DFT results

* AgZn2AlSe4 in Fmm2, orthorhombic: DD-RSH-CAM theoretical band gap 2.58 eV
* ordered Hf0.5Zr0.375Ti0.125 in Pmn21, orthorhombic, substitutional Y on the Zr site (YZr) (site 1 of 2), 1 in 12: PBEsol density of states within about 0.4 eV of the Fermi level 1.070 states/eV per atom